We ran r2SCAN on orthorhombic LaCoNi (Imma) and found that its V/N is 16.5 A^3/atom.
We ran r2SCAN on tetragonal CaHfTiPt₂ (I4̄m2) and found that its L* is 73, its CIELAB a* is -4, its b* (CIELAB color) is 7 and its CIE 1976 a,b chroma is 8.
When tetragonal FeNi₁₂Sn₃ (P4/mmm) is calculated with r2SCAN, the maximum ρλ over the transport axes is 45.2 ×10⁻¹⁶ Ω m² and the spin polarisation of the current is 63 %.
When triclinic C₉H₉NO₃ (P1̄) is calculated with r2SCAN+rVV10, the energy above the ground-state hull is 374 meV per atom, the cohesion energy is 4.85 eV per atom and the volumetric mass density is 1.47 g cm⁻³.
We ran r2SCAN on cubic CaIrF₆ (Fm3̄m) and found that its V/N is 18.2 A^3/atom.
We ran r2SCAN+rVV10 on C12H28N6NiS2 (P-1) and found that its valence band effective density of states N_v at 300 K is 1.9e+20 cm⁻³, its VB1–VB2 splitting in the spin channel of the VBM is 0.24 eV and its energy separation between the spin-up and spin-down valence-band maxima is 0.44 eV.
We ran HSE06 on BaGaSnH (P3m1) and found that its computed smallest direct gap is 0.82 eV, its computed band gap including spin-orbit coupling is 0.67 eV and its computed minimum direct band gap with spin-orbit coupling is 0.67 eV.
When triclinic C₉H₁₃Cl₃N₂O (P1̄) is calculated with r2SCAN+rVV10, the m_e* (5° from [11̄1]) is 11 mₑ and the electron effective mass at 29° from the normal to the ac plane is 17 mₑ.
When Na6Br5Cl (C2/m) is calculated with r2SCAN+rVV10, the computed band gap is 5.05 eV.
We ran r2SCAN on DyAgSn (P63mc) and found that its unscreened Drude ħω_p is 1.91 eV, its lowest principal unscreened plasma frequency is 1.33 eV, its position of the lowest plasmon resonance is 13.10 eV, its solar absorptance α_s (opaque) is 50 %, its light transmittance τ_v of a 10 nm layer is 18 % and its hyperbolic spectral bandwidth Δ(ħω) is 0.02 eV.
We ran r2SCAN on tetragonal V₂MoAu (P4/mmm) and found that its magnitude of the spin contribution to the vanadium magnetic moment in the presence of SOC is 1.11 μB.
When AgIn(SO4)2 (C2/m) is calculated with r2SCAN shifted to the HSE06 gap, the refractive index n (λ → ∞) is 1.66, the ε_inf is 2.76, the index of refraction at 589 nm is 1.68, the Δn (long-wavelength limit) is 0.034, the Δn(589 nm) is 0.037 and the Abbe's number is 61.
We ran r2SCAN+U on MnCr3O8 (Cmc21) and found that its net magnetization is 0.75 μB per atom.
We ran r2SCAN on rhombohedral TlNi₂S₃ (R3̄m) and found that its energy above the ground-state hull is 0.0 meV per atom, its cohesion energy is 3.86 eV per atom, its volumetric mass density is 5.92 g cm⁻³ and its formation energy per atom including spin-orbit coupling is -0.466 eV per atom.
When orthorhombic Rb₂Pd₃S₄ (Fddd) is calculated with r2SCAN, the electron effective mass m_n* (density of states) is 4.3 mₑ, the effective DOS N_c (T = 300 K) is 2.2e+20 cm⁻³, the energy difference between the first and second conduction bands is 0.10 eV, the m_h* is 8.1 mₑ, the density of states effective mass of holes is 8.7 mₑ and the valence band effective density of states N_v at 300 K is 6.5e+20 cm⁻³.
When monoclinic Tl₃Tb₂DySe₆ (C2/m) is calculated with r2SCAN+rVV10 shifted to the HSE06 gap, the refractive index n (λ → ∞) is 2.74, the ε_inf is 7.50, the index of refraction at 589 nm is 3.00, the Δn (long-wavelength limit) is 0.089, the Δn(589 nm) is 0.115 and the optical absorption edge at 1 μm⁻¹ (direct transitions only) is 2.83 eV.